Calculated properties

Calculations on InMe3 adsorbed on α-cristobalite SiO2(101) with 4.9 single silanols per nm² (coverage 0.61 per nm², intact) with r2SCAN+rVV10 yield a shortest adsorbate–surface In–O distance of 2.46 Å and a maximum adsorption-induced In–C bond length change of 0.020 Å.
Calculations on InI3 adsorbed on the hydroxylated (0001) surface of α-Al2O3, with 15.3 bridging OH groups per nm² (coverage 0.73 per nm², intact) with r2SCAN+rVV10 yield a shortest adsorbate–surface In–O distance of 2.30 Å, a shortest donor-H-to-acceptor distance in O-H···I hydrogen bonds from the surface of 2.47 Å and a maximum adsorption-induced I–In bond length change of 0.201 Å.